Computed values

[dielectric-dependent range-separated hybrid r²SCAN] Se-site In in free-standing 2H-MoSe₂ single layer (remark: such values missed their lab check): (+1/0) level relative to the valence band maximum = 0.79 eV, (+1/0) level's depth below the conduction band minimum = 1.65 eV, (+1/0) charge transition level relative to the vacuum level = -5.20 eV, (0/-1) level relative to the valence band maximum = 1.69 eV, (0/-1) level's depth below the conduction band minimum = 0.74 eV, (0/-1) charge transition level relative to the vacuum level = -4.29 eV
[rev-vdW-DF2 with HSE06 band edges] wurtzite BeO (space group P63mc), S on O's site, with the pure elements as reservoirs (remark: not checked against measurements): energy of defect formation with the Fermi level at the gap centre = 6.57 eV, stable charge state q at midgap EF = 0.00 e
[r²SCAN+rVV10] monoclinic (P21/c) Hf0.5Zr0.5O2 with Al on 12.5% of the cation sites and compensating vacancies on 3.12% of the O sites, clamped to the polar phase's (001) plane at +2% biaxial strain, in its own lowest orientation, one quasi-random Hf14Zr14Al4O62 cell: mean Bader charge on Al atoms = 2.60 e, mean Bader charge on Hf atoms = 2.71 e, mean Bader charge on Zr atoms = 2.67 e, mean Bader charge on O atoms = -1.38 e
[PBEsol ΔSCF on r²SCAN geometries] TiN(001)–monoclinic ZrO₂(010)–TiN(001) sandwich structure, Zr atom (bonded to 5 O at 1.95 to 2.23 Å and 1 N at 2.20 Å; 2.3 Å into the monoclinic ZrO2(010) from the electrode's outer plane) in a stack (remark: atoms' shifts narrowly missed their lab check; one small model of the interface; the stack has a lower, rebuilt form; the stack's own moments are left out; a final state screened by an electron from the metal, up to 1 eV under the poorly screened one; the oxide's binding energies are probably too high): offset of the solid's Fermi-referenced Zr 3d binding energy from the vacuum-referenced Zr 3d ionization energy of gaseous ZrF₄ = -9.62 eV
[ωB97M-V/C-PCM//B3LYP-D4 with no outer waters and a literature proton hydration energy] aqueous-phase conversion of [Ge(OH)₄] to [GeCl(OH)₃] with uptake of Cl⁻ and H⁺ and release of H₂O (remark: not checked against measurements, and ωB97M-V/SMD's mean absolute error on binding constants is 8.1 log units): decimal logarithm of the equilibrium constant K at 25 °C = -1.3
[r²SCAN+rVV10//rev-vdW-DF2] reaction Mo((CH3)3CNH)((CH3)3CN)(NH2)* → Mo((CH3)3CN)(NH2)* + (CH3)3CNH* on Mo/N-terminated β-Mo2N(001) (remark: this method puts whole depositions too far uphill; the program warned about an electronic state): reaction energy E_rxn, non-interacting separate adsorbates = -0.08 eV
[one-shot HSE06 on r²SCAN+rVV10 orbitals and geometries] a free-standing (001) film of 5 cation layers cut from rutile (P42/mnm) TiO2, bare (remark: not checked against measurements; these methods wrongly put other TiO2 phases below rutile): excess energy over the rutile-type (P42/mnm) bulk crystal = 912.6 meV per cation
[r²SCAN+rVV10] amorphous WO3 with 4.1 OH per nm² (a model of tungsten's native oxide), reaction Ru(C6H6)(chd) → C12H13Ru* + H* (by C-H scission; Ru(C6H6)(chd) = (benzene)(1,3-cyclohexadiene)ruthenium), 1.46 nm² cell (remark: one patch of a glass that a learned potential made): H–O separation at the saddle point for the bond that forms = 1.21 Å, C–W separation at the saddle point for the bond that forms = 2.13 Å, dTS(C–H) of the bond cleaved in the reaction = 1.39 Å, lower bound on ν_imag of the transition state = 1153 cm⁻¹
[ωB97X-D3(BJ)] intermediate of the gas-phase oxidative addition Rh(C2H4)Cp + SiH2Cl2 → Rh(SiH2Cl)(C2H4)CpCl, singlet, both breaking and forming bonds present, off the reaction path: scissile Si–Cl bond distance = 2.10 Å, MBO of the Si–Cl bond that breaks in the reaction = 0.94, r(Rh–Si) for the bond made in the reaction = 2.77 Å, bond order (Mayer) of the Rh–Si bond formed on going from reactants to products = 0.29, r(Rh–Cl) for the bond made in the reaction = 2.41 Å, bond order (Mayer) of the Rh–Cl bond formed on going from reactants to products = 0.42
[r²SCAN ΔSCF on r²SCAN+rVV10 geometries] clean Cu(111), surface Cu atom (bonded to 9 Cu, and to B and Br of the adsorbate; 0.1 Å above the adsorbate-free surface's top heavy atom; one of 3 alike) beside intact adsorbed BBr3, coverage = 1.14/nm2 (remark: its lab check passed, but had no case like this; at best metastable, as a reacted form is lower): Cu 2p3/2 core-level binding energy (CLBE, Fermi-level reference, aligned to one measured peak) = 932.89 eV, Cu 2p3/2 relative binding energy (substrate line set to zero) = 0.09 eV, initial-state term of ΔEB(Cu 2p3/2) relative to the substrate line = 0.12 eV, final-state term of ΔEB(Cu 2p3/2) relative to the substrate peak = -0.03 eV
[ωB97M-V//ωB97X-D3(BJ)] gas-phase protolysis Ti(N(CH3)2)4 + NH3 → Ti(N(CH3)2)3(NH2) + HN(CH3)2: Eckart tunneling correction factor for the highest transition state at 100 °C = 3.1, Eckart tunneling correction factor for the highest transition state at 200 °C = 2, Eckart tunneling correction factor for the highest transition state at 300 °C = 1.6, Eckart tunneling correction factor for the highest transition state at 400 °C = 1.4
[CCSD(T)//PBE0-D3(BJ)] gas-phase reaction Cu(nacnac)(SMe2) → Cu(nacnac) + Me2S, nacnac: N,N'-dimethyl-2,4-pentanediiminato: ΔH_diss(298 K) of the bond = 89.5 kJ mol⁻¹
[LAK with a full core hole on r²SCAN geometries] a-In–Ga–Zn–O with cation ratio In:Ga:Zn = 1:2:1, O atom (neighbours Zn at 1.96 Å (which has 4 O), In at 2.10 Å (5 O), Ga at 2.14 Å (5 O), In at 2.16 Å (6 O)), quenched structure 2, no defects, broadening of 1 eV, energy axis shifted so the ZnO peak matches experiment (remark: such values missed their lab check; a learned potential made the glass): O K-edge onset energy (σ = 0.25 Mb) = 531.93 eV, O K-edge XAS intensity-weighted average energy (IWAE, 528–548 eV) = 538.34 eV, energy of the 1st of 2 peaks in the oxygen K-edge X-ray absorption spectrum = 534.8 eV, E_peak (O K-edge XAS, 2nd of 2 peaks) = 538.8 eV
[ωB97X-D3(BJ)] gaseous GeMe3(SiCl3)⁻, doublet, anion of: trimethyl(trichlorosilyl)germane: zero-point energy = 3.124 eV
[r²SCAN+rVV10] a free-standing (-111) film of 8 cation layers cut from monoclinic (P21/c) Hf0.5Zr0.5O2, Hf and Zr in alternate planes, bare (remark: not checked against measurements): mean cation–anion bond length in cation layer 7 (numbered from the higher-vacuum-level side) = 2.134 Å, mean cation–anion bond length in cation layer 8 (numbered from the higher-vacuum-level side) = 2.114 Å
[PBE0-D3(BJ)] gas-phase reaction SiCl(OiPr)3 → SiCl(OiPr)2 + OiPr: d(Si-O) to the leaving ligand in the reactant = 1.613 Å, total WMBO to the leaving ligand = 0.80, relaxed force constant (1/compliance constant) of the scissile bond = 520 N/m, net charge on the dissociating ligand in the undissociated reactant from Bader analysis = -0.81 e, De to unrelaxed fragments = 514 kJ mol⁻¹
[optB88-vdW//rev-vdW-DF2] CH₂C(O)O* on Ni(111) (remark: the same calculation in rev-vdW-DF2 missed its lab check): formation energy relative to CH₄(g), H₂O(g) and H₂(g) = 2.43 eV
[transition-state theory on optB88-vdW//r²SCAN+rVV10] monoclinic ZrO₂(1̄11), hydroxylated (4.5 bridging OH per nm²), tetrakis(dimethylamido)hafnium adsorbed on a full inhibitor layer of (dimethylamino)trimethylsilane (bound by SiMe3(NMe2) + H* → SiC3H9* + C2H7N; 3.0 per nm²), supercell area of 1.33 nm² (remark: not checked against measurements; with estimated vibrations): log10 of the rate coefficient for molecular desorption in s⁻¹ at 150 °C = 9.5, log10 of the rate coefficient for molecular desorption in s⁻¹ at 250 °C = 11.4, log10 of the rate coefficient for molecular desorption in s⁻¹ at 350 °C = 12.6
[rev-vdW-DF2] an adlayer of C2H5 on Al/Rh-terminated RhAl(110), 1.01 nm² cell: Φ at 1.0 adsorbates per nm² = 4.83 eV, mean Bader partial charge summed over each adsorbate, at 1.0 adsorbates per square nanometer = -0.20 e, Φ at 3.0 adsorbates per nm² = 4.62 eV, mean Bader partial charge summed over each adsorbate, at 3.0 adsorbates per square nanometer = -0.21 e, Φ at 4.0 adsorbates per nm² = 4.43 eV, mean Bader partial charge summed over each adsorbate, at 4.0 adsorbates per square nanometer = -0.21 e
[harmonic transition-state theory on rev-vdW-DF2] surface reaction CH₃CHCH₂_ads → CH₃CCH₂_ads + H_ads on single-crystal Mo(110) (remark: this method missed its lab check on barriers): log10 k_fwd (s⁻¹) at 200 °C = 10.1, log10 k_fwd (s⁻¹) at 300 °C = 10.7, log10 k_fwd (s⁻¹) at 400 °C = 11.1, log10 of the reverse rate constant in s⁻¹ at 300 °C, per site at unit coverages = 5.0, reactive sticking coefficient at 300 °C (log10) = 0.0
[RPBE on rev-vdW-DF2 geometries] Na adatom on a free-standing 1H-TaS₂ monolayer containing a single top-layer S vacancy (remark: the same calculation in r2SCAN+rVV10 missed its lab check): saddle-point energy for permeation relative to the free atom = 2.35 eV, relative energy of the pass-through transition state (zero: adatom on pristine sheet) = 5.04 eV
[r²SCAN-D4//ωB97X-D3(BJ)] gas-phase dissociative electron attachment e⁻ + Ir(EtCp)(CO) → Ir(CO) + EtCp⁻ (remark: not checked against measurements; a ground state's spin is unsure): reaction threshold energy from thermochemistry at 0 K = 1.67 eV
[CCSD(T)//PBE0-D3(BJ)] gas-phase reaction PMe3 + NH3 → PMe2(NH2) + CH4 (remark: not checked against measurements): ΔH_298K for the reaction = -20.0 kJ mol⁻¹
[ωB97M-V//r²SCAN+rVV10] HCl on the bare (0001) facet of hexagonal La₂O₃, coverage 0.83 per nm², reacted: split into Cl (on La) and H (on O), 1 Cl-H bond opened (remark: not checked against measurements; other products may be lower): reactive adsorption energy from the gas (negative if exothermic) = -1.97 eV
[r²SCAN+rVV10 with HSE06 band edges] 2H-WS₂ (space group P6₃/mmc, hexagonal), zinc-on-tungsten substitution (remark: a lower state may be missing; such peaks were too low in GaN): PL peak position for radiative hole capture by the -2 charge state = 1.03 eV
[DFT-LDA] polar orthorhombic (Pca21) Hf0.5Zr0.5O2 with La on 6.25% of the cation sites and compensating vacancies on 1.56% of the O sites, (001) film at -3% biaxial strain, one quasi-random Hf15Zr15La2O63 cell (remark: not checked against measurements): mean static dielectric constant at fixed strain = 22.8, low-frequency dielectric constant along the growth direction at constant strain = 25.9, orientationally averaged ε∞ = 5.34, static relative permittivity εr along the long axis a at constant strain = 19.5, εb at fixed strain (static) = 23.1, static dielectric constant parallel to the polarization axis c at constant strain = 25.9
[HSE06 hybrid DFT] N at C's lattice site in an m-HfO₂(001) stack between Ti₃AlC(001) electrodes, at a depth of 2.1 Å into the electrode from interface 1, bonded to 6 Ti, 7.5×10¹³ cm⁻² (remark: one site in one model; run without spin): net atomic charge of N from Bader analysis = -2.08 e
[transition-state theory on r²SCAN+rVV10] α-cristobalite SiO₂(101) at a single-silanol coverage of 4.9 groups/nm², etch step (*O)3SiH + H2O(g) → (*O)3Si(OH) + H2(g) (H2O replacing H), in-plane cell area of 1.63 nm² (remark: this method missed its lab check on barriers): common logarithm of the rate in s⁻¹ per empty site for crossing the barrier from the gas at 1 Torr and 250 °C = -8.3, common logarithm of the rate in s⁻¹ per empty site for crossing the barrier from the gas at 1 Torr and 600 °C = -4.2, log10 k (k in s⁻¹, reaction from the adsorbed state, 25 °C) = -16.3, log10 k (k in s⁻¹, reaction from the adsorbed state, 250 °C) = -4.0, log10 k (k in s⁻¹, reaction from the adsorbed state, 600 °C) = 2.5
[PBEsol + dilute-defect thermodynamics] CaSi (space group Cmcm, orthorhombic), off-stoichiometric, +0.2 at.% Si (remark: the same calculation in r2SCAN missed its lab check on diffusion in compounds): Ea^eff (V_Ca, a axis, 300 °C), formation + migration = 1.84 eV, effective activation energy for Ca interstitial-mediated diffusion along the a axis at 300 °C (formation + migration) = 5.26 eV
[r2SCAN meta-GGA] monoclinic HfO2 (space group P21/c), Rh on Hf's site, net spin 2 μB at charge +1 and 1 μB at charge 0 (remark: the spin is unsure; the host also self-traps holes; such energies were too low in their lab check): optical ionization energy (vertical) for hole detrapping from charge +1 = 1.20 eV
[ωB97X-D3(BJ)] gaseous SiI(OH)3: molecular dipole moment = 0.64 D
[ωB97M-V//ωB97X-D3(BJ)] gaseous Zn(NiPr2), name: (diisopropylamido)zinc: N 2p weight in the hole orbital created by vertical ionization = 76 %, C 2p weight in the hole orbital created by vertical ionization = 10 %, H 1s weight in the hole orbital created by vertical ionization = 7 %, fraction of the vertically ionized orbital outside the occupied free-atom shells = 4 %, r.m.s. radius of the orbital that loses an electron on vertical ionisation = 1.6 Å